With HISS, we obtain for a near-interface oxygen interstitial in a-HfO2/ML-MoS2 (0.0 Å into the monolayer MoS2 from interface 2, bonded to 1 Hf + 1 S at charge 0, bonded to 1 Hf + 1 S at charge -2) (remark: one site in one model; includes a wider rearrangement of the stack; not converged with the cell's size; the same calculation in HSE06 missed its lab check) a transition level above valence band of monolayer MoS2 (0/-2) of 2.05 eV.
Calculations on a Ge dangling bond (backed by two Ge and one Si) near the interface of SiO2 on relaxed Si0.25Ge0.75(001) (0.5 Å into the Si0.25Ge0.75 from interface 2, total charge 0, reaction: Ge-H + H′2 → Ge-H′ + HH′) with r2SCAN+rVV10 (remark: one path at one site in one model; the same calculation in HSE06 missed its lab check) yield an energy of the initial state relative to the neutral passivated site alone and H2 in the gas of -0.09 eV, an energy of the transition state relative to the neutral passivated site alone and H2 in the gas of 2.81 eV and an energy of the final state relative to the neutral passivated site alone and H2 in the gas of 0.57 eV.